Simulation summary

GaRhO3 in R3m, temperature: 300 / r2SCAN / lattice thermal conductivity in its best direction at 300 K by the Boltzmann equation in r2SCAN 78.30 W/(m K) / mean lattice thermal conductivity with one isotope of each element at 300 K by the Boltzmann equation in r2SCAN 66.13 W/(m K) / share of the heat-carrying phonons' scattering that is by four-phonon collisions at 300 K by the Boltzmann equation in r2SCAN 5 % / free path beyond which half of the heat is carried at 300 K by the Boltzmann equation in r2SCAN 140.7 nm
Na2TlYO4 in P2/m, temperature: 300 / r2SCAN / lattice thermal conductivity in its best direction at 300 K by the Boltzmann equation in r2SCAN 5.71 W/(m K) / lattice thermal conductivity in its worst direction at 300 K by the Boltzmann equation in r2SCAN 2.59 W/(m K) / ratio of the best direction's lattice thermal conductivity to the worst's at 300 K by the Boltzmann equation in r2SCAN 2.20 / mean lattice thermal conductivity with one isotope of each element at 300 K by the Boltzmann equation in r2SCAN 4.09 W/(m K) / mean width of the phonons, as a share of their frequency, in r2SCAN at 300 K 3.9 % / free path beyond which half of the heat is carried at 300 K by the Boltzmann equation in r2SCAN 21.0 nm
Si3P2 in C2/m, temperature: 300 / r2SCAN / lattice thermal conductivity in its best direction at 300 K by the Boltzmann equation in r2SCAN 71.29 W/(m K) / lattice thermal conductivity in r2SCAN at 300 K in the worst direction 26.62 W/(m K) / ratio of the lattice thermal conductivity in r2SCAN at 300 K in the best direction to that in the worst 2.7 / mean lattice thermal conductivity with one isotope of each element at 300 K by the Boltzmann equation in r2SCAN 43.71 W/(m K) / mean width of the phonons, as a share of their frequency, in r2SCAN at 300 K 0.3 % / share of the lattice thermal conductivity that is tunnelling between modes at 300 K by the Boltzmann equation in r2SCAN 0.0 %
ferroelectric orthorhombic zirconium(IV) oxide, temperature: 300 / r2SCAN / lattice thermal conductivity in its best direction at 300 K by the Boltzmann equation in r2SCAN 10.41 W/(m K) / lattice thermal conductivity in its worst direction at 300 K by the Boltzmann equation in r2SCAN 7.96 W/(m K) / ratio of the best direction's lattice thermal conductivity to the worst's at 300 K by the Boltzmann equation in r2SCAN 1.31 / mean lattice thermal conductivity with one isotope of each element at 300 K by the Boltzmann equation in r2SCAN 9.13 W/(m K) / mean width of the phonons, as a share of their frequency, at 300 K by the Boltzmann equation in r2SCAN 1.8 % / share of the lattice thermal conductivity that is tunnelling between modes at 300 K by the Boltzmann equation in r2SCAN 5 %
Mg2HgF6 in P-31m / r2SCAN / lattice thermal conductivity in its best direction at 300 K by the Boltzmann equation in r2SCAN 4.86 W/(m K) / free path beyond which half of the heat is carried at 300 K by the Boltzmann equation in r2SCAN 18.6 nm / mean lattice thermal conductivity with one isotope of each element at 300 K by the Boltzmann equation in r2SCAN 4.52 W/(m K) / share of the heat-carrying phonons' scattering that is by four-phonon collisions at 300 K by the Boltzmann equation in r2SCAN 9 %
FrUTaO6 in P41, temperature: 300 / r2SCAN / lattice thermal conductivity in its best direction at 300 K by the Boltzmann equation in r2SCAN 1.60 W/(m K) / mean lattice thermal conductivity with one isotope of each element at 300 K by the Boltzmann equation in r2SCAN 1.40 W/(m K) / share of the heat-carrying phonons' scattering that is by four-phonon collisions at 300 K by the Boltzmann equation in r2SCAN 15 % / free path beyond which half of the heat is carried at 300 K by the Boltzmann equation in r2SCAN 5.3 nm
Sc2O3 in R-3c / r2SCAN / lattice thermal conductivity in its best direction at 300 K by the Boltzmann equation in r2SCAN 15.54 W/(m K) / free path beyond which half of the heat is carried at 300 K by the Boltzmann equation in r2SCAN 50.7 nm / mean lattice thermal conductivity with one isotope of each element at 300 K by the Boltzmann equation in r2SCAN 15.53 W/(m K) / share of the heat-carrying phonons' scattering that is by four-phonon collisions at 300 K by the Boltzmann equation in r2SCAN 4 %
Mg2TiO4 in Pnma, temperature: 300 / r2SCAN / lattice thermal conductivity in its best direction at 300 K by the Boltzmann equation in r2SCAN 6.00 W/(m K) / mean lattice thermal conductivity with one isotope of each element at 300 K by the Boltzmann equation in r2SCAN 5.10 W/(m K) / share of the heat-carrying phonons' scattering that is by four-phonon collisions at 300 K by the Boltzmann equation in r2SCAN 7 % / free path beyond which half of the heat is carried at 300 K by the Boltzmann equation in r2SCAN 16.3 nm
ThCu2P2 in P-3m1, temperature: 300 / r2SCAN / lattice thermal conductivity in its best direction at 300 K by the Boltzmann equation in r2SCAN 10.63 W/(m K) / lattice thermal conductivity in r2SCAN at 300 K in the worst direction 5.36 W/(m K) / ratio of the lattice thermal conductivity in r2SCAN at 300 K in the best direction to that in the worst 2.0 / mean lattice thermal conductivity with one isotope of each element at 300 K by the Boltzmann equation in r2SCAN 8.99 W/(m K) / mean width of the phonons, as a share of their frequency, in r2SCAN at 300 K 0.9 % / share of the lattice thermal conductivity that is tunnelling between modes at 300 K by the Boltzmann equation in r2SCAN 1 %
lanthanum stannate pyrochlore, temperature: 300, grain: 20 / r2SCAN / lattice thermal conductivity in its best direction at 300 K by the Boltzmann equation in r2SCAN 6.98 W/(m K) / mean lattice thermal conductivity with one isotope of each element at 300 K by the Boltzmann equation in r2SCAN 7.01 W/(m K) / share of the heat-carrying phonons' scattering that is by four-phonon collisions at 300 K by the Boltzmann equation in r2SCAN 5 % / free path beyond which half of the heat is carried at 300 K by the Boltzmann equation in r2SCAN 117.1 nm
LuCo(BO3)2 in R-3, temperature: 300, grain: 20 / r2SCAN / lattice thermal conductivity in its best direction at 300 K by the Boltzmann equation in r2SCAN 14.47 W/(m K) / mean lattice thermal conductivity with one isotope of each element at 300 K by the Boltzmann equation in r2SCAN 14.01 W/(m K) / share of the heat-carrying phonons' scattering that is by four-phonon collisions at 300 K by the Boltzmann equation in r2SCAN 4 % / free path beyond which half of the heat is carried at 300 K by the Boltzmann equation in r2SCAN 115.8 nm
CsSrBiO3 in P3, temperature: 300 / r2SCAN / lattice thermal conductivity in its best direction at 300 K by the Boltzmann equation in r2SCAN 1.85 W/(m K) / mean lattice thermal conductivity with one isotope of each element at 300 K by the Boltzmann equation in r2SCAN 1.47 W/(m K) / share of the heat-carrying phonons' scattering that is by four-phonon collisions at 300 K by the Boltzmann equation in r2SCAN 9 % / free path beyond which half of the heat is carried at 300 K by the Boltzmann equation in r2SCAN 21.4 nm
Sr3TeO6 in P21/c, temperature: 300 / r2SCAN / lattice thermal conductivity in its best direction at 300 K by the Boltzmann equation in r2SCAN 1.39 W/(m K) / mean lattice thermal conductivity with one isotope of each element at 300 K by the Boltzmann equation in r2SCAN 1.28 W/(m K) / share of the heat-carrying phonons' scattering that is by four-phonon collisions at 300 K by the Boltzmann equation in r2SCAN 11 % / free path beyond which half of the heat is carried at 300 K by the Boltzmann equation in r2SCAN 10.3 nm
NaLuSi in F-43m, temperature: 300, grain: 50 / r2SCAN / lattice thermal conductivity in its best direction at 300 K by the Boltzmann equation in r2SCAN 13.28 W/(m K) / lattice thermal conductivity in its worst direction at 300 K by the Boltzmann equation in r2SCAN 13.28 W/(m K) / ratio of the best direction's lattice thermal conductivity to the worst's at 300 K by the Boltzmann equation in r2SCAN 1.00 / mean lattice thermal conductivity with one isotope of each element at 300 K by the Boltzmann equation in r2SCAN 13.29 W/(m K) / mean width of the phonons, as a share of their frequency, at 300 K by the Boltzmann equation in r2SCAN 1.8 % / share of the lattice thermal conductivity that is tunnelling between modes at 300 K by the Boltzmann equation in r2SCAN 0.0 %
Mg2VN3 in Pna21, temperature: 300, grain: 20 / r2SCAN / lattice thermal conductivity in its best direction at 300 K by the Boltzmann equation in r2SCAN 37.23 W/(m K) / mean lattice thermal conductivity with one isotope of each element at 300 K by the Boltzmann equation in r2SCAN 37.37 W/(m K) / share of the heat-carrying phonons' scattering that is by four-phonon collisions at 300 K by the Boltzmann equation in r2SCAN 3 % / free path beyond which half of the heat is carried at 300 K by the Boltzmann equation in r2SCAN 119.7 nm / lattice thermal conductivity along a at 300 K by the Boltzmann equation in r2SCAN 37.23 W/(m K) / lattice thermal conductivity along b at 300 K by the Boltzmann equation in r2SCAN 34.33 W/(m K)
CuZn2AlS4 in I-4, temperature: 300 / r2SCAN / lattice thermal conductivity in its best direction at 300 K by the Boltzmann equation in r2SCAN 12.68 W/(m K) / lattice thermal conductivity in its worst direction at 300 K by the Boltzmann equation in r2SCAN 12.41 W/(m K) / ratio of the best direction's lattice thermal conductivity to the worst's at 300 K by the Boltzmann equation in r2SCAN 1.02 / mean lattice thermal conductivity with one isotope of each element at 300 K by the Boltzmann equation in r2SCAN 12.65 W/(m K) / mean width of the phonons, as a share of their frequency, at 300 K by the Boltzmann equation in r2SCAN 2.1 % / free path beyond which half of the heat is carried at 300 K by the Boltzmann equation in r2SCAN 351.4 nm
thorium(IV) silicate in I41/amd, temperature: 300 / r2SCAN / lattice thermal conductivity in its best direction at 300 K by the Boltzmann equation in r2SCAN 17.76 W/(m K) / mean lattice thermal conductivity with one isotope of each element at 300 K by the Boltzmann equation in r2SCAN 15.37 W/(m K) / share of the heat-carrying phonons' scattering that is by four-phonon collisions at 300 K by the Boltzmann equation in r2SCAN 4 % / free path beyond which half of the heat is carried at 300 K by the Boltzmann equation in r2SCAN 92.0 nm
Ba2CaUO6 in P21/c, temperature: 300 / r2SCAN / lattice thermal conductivity in its best direction at 300 K by the Boltzmann equation in r2SCAN 1.80 W/(m K) / lattice thermal conductivity in its worst direction at 300 K by the Boltzmann equation in r2SCAN 1.43 W/(m K) / ratio of the best direction's lattice thermal conductivity to the worst's at 300 K by the Boltzmann equation in r2SCAN 1.26 / mean lattice thermal conductivity with one isotope of each element at 300 K by the Boltzmann equation in r2SCAN 1.62 W/(m K) / mean width of the phonons, as a share of their frequency, in r2SCAN at 300 K 4.2 % / share of the lattice thermal conductivity that is tunnelling between modes in r2SCAN at 300 K 22 %
olivine-type NaHoGeO4 / r2SCAN / lattice thermal conductivity in its best direction at 300 K by the Boltzmann equation in r2SCAN 5.83 W/(m K) / free path beyond which half of the heat is carried at 300 K by the Boltzmann equation in r2SCAN 34.8 nm / mean lattice thermal conductivity with one isotope of each element at 300 K by the Boltzmann equation in r2SCAN 4.64 W/(m K) / share of the heat-carrying phonons' scattering that is by four-phonon collisions at 300 K by the Boltzmann equation in r2SCAN 5 %
LaThN2Br in P3m1, temperature: 300 / r2SCAN+rVV10 / lattice thermal conductivity in its best direction at 300 K by the Boltzmann equation in r2SCAN 11.81 W/(m K) / lattice thermal conductivity in r2SCAN with dispersion forces at 300 K in the worst direction 2.73 W/(m K) / ratio of the lattice thermal conductivity in r2SCAN with dispersion forces at 300 K in the best direction to that in the worst 4.3 / mean lattice thermal conductivity with one isotope of each element at 300 K by the Boltzmann equation in r2SCAN 8.86 W/(m K) / mean width of the phonons, as a share of their frequency, in r2SCAN with dispersion forces at 300 K 1.1 % / share of the lattice thermal conductivity that is tunnelling between modes at 300 K by the Boltzmann equation in r2SCAN 1 %
lanthanum fluoroselenide in P63/mmc, temperature: 300 / r2SCAN / lattice thermal conductivity in its best direction at 300 K by the Boltzmann equation in r2SCAN 5.33 W/(m K) / mean lattice thermal conductivity with one isotope of each element at 300 K by the Boltzmann equation in r2SCAN 5.29 W/(m K) / mean width of the phonons, as a share of their frequency, in r2SCAN at 300 K 1.3 % / share of the heat-carrying phonons' scattering that is by four-phonon collisions at 300 K by the Boltzmann equation in r2SCAN 14 % / free path beyond which half of the heat is carried at 300 K by the Boltzmann equation in r2SCAN 18.4 nm
calcium magnesium silicide in Pnma / r2SCAN / lattice thermal conductivity in its best direction at 300 K by the Boltzmann equation in r2SCAN 5.89 W/(m K) / free path beyond which half of the heat is carried at 300 K by the Boltzmann equation in r2SCAN 23.5 nm / mean lattice thermal conductivity with one isotope of each element at 300 K by the Boltzmann equation in r2SCAN 5.80 W/(m K) / share of the heat-carrying phonons' scattering that is by four-phonon collisions at 300 K by the Boltzmann equation in r2SCAN 7 %
CsZnSb2 in P21/c, temperature: 300 / r2SCAN / lattice thermal conductivity in its best direction at 300 K by the Boltzmann equation in r2SCAN 0.49 W/(m K) / mean lattice thermal conductivity with one isotope of each element at 300 K by the Boltzmann equation in r2SCAN 0.34 W/(m K) / mean width of the phonons, as a share of their frequency, in r2SCAN at 300 K 4.1 % / share of the lattice thermal conductivity that is tunnelling between modes in r2SCAN at 300 K 27 % / share of the heat-carrying phonons' scattering that is by four-phonon collisions at 300 K by the Boltzmann equation in r2SCAN 21 % / free path beyond which half of the heat is carried at 300 K by the Boltzmann equation in r2SCAN 7.3 nm
Nd2Mg3O2Br8 in P-3m1, temperature: 300 / r2SCAN+rVV10 / lattice thermal conductivity in its best direction at 300 K by the Boltzmann equation in r2SCAN 6.20 W/(m K) / mean lattice thermal conductivity with one isotope of each element at 300 K by the Boltzmann equation in r2SCAN 4.35 W/(m K) / share of the heat-carrying phonons' scattering that is by four-phonon collisions at 300 K by the Boltzmann equation in r2SCAN 8 % / free path beyond which half of the heat is carried at 300 K by the Boltzmann equation in r2SCAN 22.0 nm